Zr3TaPt2Ge4 (space group Cm)
functional: DFT-r2SCAN
remark: doubtful: the cell and its end members may not have kept one structure
energy of mixing from Zr2PtGe2 and Ta2PtGe2 in the C2/m structure: 21.02 meV/atom